Simulation summary

[LAK on r²SCAN geometries] carbon-doped c-BN (F-43m) (C on 1.56% of B sites, 1.3×10²¹ C atoms per cm³), non-SOC calculation, ordered array of charge-neutral dopants, undoped r2SCAN cell parameters, dopant point group 3m (remark: not checked against measurements): shift of the valence band edge on doping (aligned at the host's cores) = 0.058 eV, spectral weight kept by the valence band edge = 84 %, share of the valence band edge on C = 0.7 %, spin splitting of the valence band edge (minority minus majority) = 0.035 eV, shift of the conduction band edge on doping (aligned at the host's cores) = -0.010 eV, spectral weight kept by the conduction band edge = 91 %
[r2SCAN meta-GGA] beryllium-doped c-BN (F-43m) (Be on 3.12% of B sites, 2.7×10²¹ Be atoms per cm³), regularly spaced neutral dopants, constrained to the pristine r2SCAN cell, no SO coupling (remark: not checked against measurements): shift of the valence band edge on doping (aligned at the host's cores) = 0.140 eV, spectral weight kept by the valence band edge = 96 %, share of the valence band edge on Be = 1.8 %, shift of the conduction band edge on doping (aligned at the host's cores) = 0.113 eV, spectral weight kept by the conduction band edge = 99 %, share of the conduction band edge on Be = 1.3 %
[LAK on r²SCAN+rVV10 geometries] 2H-stacked WSe2 (P63/mmc) in which tellurium substitutes for 1% of the selenium atoms (impurity density 3.2×10²⁰ cm⁻³), ordered uncharged dopants in a bulk layered crystal, r2SCAN+rVV10-optimized lattice of the undoped material, spin-orbit effects ignored (remark: not checked against measurements): shift of the valence band edge on doping (aligned at the host's cores) = 0.000 eV, spectral weight kept by the valence band edge = 100 %, share of the valence band edge on Te = 0.3 %, shift of the conduction band edge on doping (aligned at the host's cores) = -0.007 eV, spectral weight kept by the conduction band edge = 99 %, share of the conduction band edge on Te = 0.5 %
[HSE06 on r²SCAN geometries] C2/m β-Ga2O3 with 4.17% Bi-for-Ga substitution (1.6×10²¹ dopants per cm³), neutral dopants periodically arranged on Cs sites with 6-fold oxygen coordination, undoped lattice constants from r2SCAN, SOC omitted (remark: not checked against measurements): shift of the valence band edge on doping (aligned at the host's cores) = -0.011 eV, spectral weight kept by the valence band edge = 90 %, share of the valence band edge on Bi = 0.3 %
[HSE06 on r²SCAN geometries] silicon-doped α-Ga2O3 (R-3c), 6.25% Ga-site substitution, 2.6×10²¹ cm⁻³, regularly spaced neutral dopants, constrained to the pristine r2SCAN cell, no SO coupling (remark: not checked against measurements): shift of the valence band edge on doping (aligned at the host's cores) = -0.024 eV, spectral weight kept by the valence band edge = 92 %, share of the valence band edge on Si = 0.1 %, shift of the conduction band edge on doping (aligned at the host's cores) = -0.364 eV, spectral weight kept by the conduction band edge = 99 %, share of the conduction band edge on Si = 2.1 %
[r2SCAN meta-GGA] silicon-doped c-BN (F-43m) (Si on 3.12% of N sites, 2.7×10²¹ Si atoms per cm³), non-SOC calculation, ordered array of charge-neutral dopants, undoped r2SCAN cell parameters, dopant point group 3m (remark: not checked against measurements; another form is close in energy, and other methods may prefer it): shift of the valence band edge on doping (aligned at the host's cores) = -0.414 eV, spectral weight kept by the valence band edge = 69 %, share of the valence band edge on Si = 2.8 %, spin splitting of the valence band edge (minority minus majority) = 0.065 eV, shift of the conduction band edge on doping (aligned at the host's cores) = 0.000 eV, spectral weight kept by the conduction band edge = 96 %
[LAK on r²SCAN geometries] Zn2SnO4 (P4122) with 3.12% of the O sites occupied by F (1.5×10²¹ cm⁻³), neutral dopants in a periodic cell, adjacent to 3 Zn and 1 Sn, pure-host r2SCAN lattice, point group 1 at the site, spin-orbit coupling excluded (remark: not checked against measurements; another form is close in energy, and other methods may prefer it): shift of the valence band edge on doping (aligned at the host's cores) = -0.045 eV, spectral weight kept by the valence band edge = 93 %, share of the valence band edge on F = 0.1 %, shift of the conduction band edge on doping (aligned at the host's cores) = -0.120 eV, spectral weight kept by the conduction band edge = 99 %, share of the conduction band edge on F = 0.8 %
[HSE06 on r²SCAN+rVV10 geometries] 2H-stacked WS2 (P63/mmc) in which selenium substitutes for 2.08% of the sulfur atoms (impurity density 7.7×10²⁰ cm⁻³), ordered uncharged dopants in a bulk layered crystal, r2SCAN+rVV10-optimized lattice of the undoped material, spin-orbit effects ignored (remark: not checked against measurements): shift of the valence band edge on doping (aligned at the host's cores) = -0.001 eV, spectral weight kept by the valence band edge = 100 %, share of the valence band edge on Se = 0.5 %, shift of the conduction band edge on doping (aligned at the host's cores) = -0.012 eV, spectral weight kept by the conduction band edge = 100 %, share of the conduction band edge on Se = 1.3 %
[LAK on r²SCAN geometries] O-doped Si (Fd-3m, 3.9×10²⁰ cm⁻³, 0.781 at.% substitutional O), non-SOC calculation, ordered array of charge-neutral dopants, local symmetry C2v, undoped lattice constants from r2SCAN (remark: not checked against measurements): shift of the valence band edge on doping (aligned at the host's cores) = -0.033 eV, spectral weight kept by the valence band edge = 91 %, share of the valence band edge on O = 0.6 %, shift of the conduction band edge on doping (aligned at the host's cores) = -0.002 eV, spectral weight kept by the conduction band edge = 90 %, share of the conduction band edge on O = 0.8 %